{"compound": "ordered Hf0.5Zr0.5O2", "space_group": "Pc, #7", "system": "yttrium-lanthanum pair (YHf–LaHf), polar orthorhombic phase, Hf and Zr in alternate (001) planes, charge 0, atom: Y with 8 O at 2.10 to 2.60 Å, part of the defect", "method": "r2SCAN ΔSCF", "remark": "such values missed their lab check, which had only other elements", "ΔE_B(Y 3d) relative to Y_Hf (q = -1) [eV]": 0.22, "initial-state Y 3d binding-energy shift with respect to the Y_Hf defect with charge -1 [eV]": 0.22, "final-state relaxation contribution to the Y 3d BE shift (reference: Y on the Hf sublattice at charge -1) [eV]": 0.00}